Crystal  Symmetry  Case  Functional  Remark  a_iso(⁶⁷Zn) [MHz]  b(⁶⁷Zn) (hyperfine convention A∥ = a + 2b) [MHz]
wurtzite ZnO  P63mc  C on O's site, charge +1, spin 3/2, about C3v symmetry, nucleus: Zn with 3 O at 1.93 Å and 1 C at 2.17 Å, 2.17 Å from the atom with the most spin  r2SCAN on HSE06 geometries  this charge is never the stable one; the isotropic part lacks core polarization  -5.78  4.28
InGaZnO4  No. 10  P-on-O substitution, Ga and Zn ordered in rows, charge 0, spin 1/2, on the O site with 2 Ga and 2 Zn at a mean 2.03 Å, about Cs symmetry, nucleus: Zn with 4 O at 1.92 to 2.04 Å and 1 P at 2.42 Å, 2.42 Å from the atom with the most spin  r2SCAN on HSE06 geometries  this charge is never the stable one; the isotropic part lacks core polarization  16.8  8.08